Computed values

crystal; symmetry; case; theory; remark; result
HfO2; Pca21; Si on Hf's site next to Ta on Hf's site, charge -2, spin 1/2, about C1 symmetry, nucleus: Hf with 7 O at 2.01 to 2.38 Å, 3.36 Å from the atom with the most spin; DD-PBE0 on HSE06 geometries; the electron may be partly the host's own; atomic spin population (Voronoi partitioning) 0.005 electrons
SiH3SiHSiH3 adsorbate on RuSi(110) in the CsCl structure, terminated by both Ru and Si, carrying 7.2 preadsorbed Cl per nm²; -; surface cell area 0.97 nm²; RPBE//rev-vdW-DF2; "the same calculation in rev-vdW-DF2 missed its lab check on clean surfaces; the surface itself rearranges; the layer rearranges into a higher form than its reference, and a lower one may exist; an adsorbate has partly split; an adsorbed state may be short-lived; a bond is so stretched that an adsorbate may be little more than its pieces; the clean surface was searched harder than the layer"; change in adsorption energy relative to the clean surface (positive = weaker binding) 1.62 eV
the second transition state in the aqueous cleavage of the Si-O bond of Si(OH)3-OCH3 (a cluster model of deposited SiO2) by H3PO4; -; "3 further explicit waters, etchant at 1 mol/L, associative path; at this point: H transfer"; ωB97M-V/SMD//B3LYP-D4; -; "Si-O Wiberg bond order (bond to the leaving group) 0.57; IAO atomic charge at the Si centre 1.87 e; IAO charge on the leaving O -0.65 e"
Si-site vacancy in the interface region of SiO2 on a 4H-SiC(1-100) substrate; -; distance to interface 2: 2.1 Å, within 4H-SiC, site coordination: 4 C; HSE; one site in one model; "total spin magnetization in charge state -3 1 Bohr magnetons; shortest C-C distance across the vacancy in charge state -3 3.24 Å; largest Hirshfeld-projected spin on any one atom, an C atom, charge state -3 0.56 Bohr magnetons"